## HfVB4 (space group Immm), interstitial H
r2SCAN meta-GGA results
binding energy of one added H atom: -1.69 eV
volume that one added H atom takes up: 2.5 Å³
change of the cell's net moment with one H atom added: 0.36 μB

## intermetallic Nd₂Rh₂Al (space group No. 64)
r2SCAN meta-GGA results
bulk modulus: 97 GPa

## Ba₄O₇ (space group No. 99)
HSE06 hybrid DFT results
energy of formation: -2.03 eV/atom

## nickel titanium nitride NiTiN₂ (space group No. 122)
r2SCAN meta-GGA results
density: 4.95 g/cm³
energy above competing phases: 242 meV/atom
cohesive energy: 5.48 eV/atom
states at Fermi level: 0.32 per eV per atom

## Ge3Si5B20 (space group P1), (11-4) surface
r2SCAN meta-GGA results
surface energy: 2.27 J/m2

## Ti2TaN3 (space group Immm)
r2SCAN meta-GGA results
density: 8.91 g/cm³
energy above competing phases: 89 meV/atom
cohesive energy: 6.94 eV/atom
states at Fermi level: 0.43 per eV per atom

## magnesium zinc oxide Mg₃ZnO₄ (space group No. 12)
r2SCAN meta-GGA results
calculated least direct gap: 3.40 eV

## intermetallic TaWAu (space group No. 129), (001) surface plane
GGA-PBEsol results
surface energy: 1.87 J/m2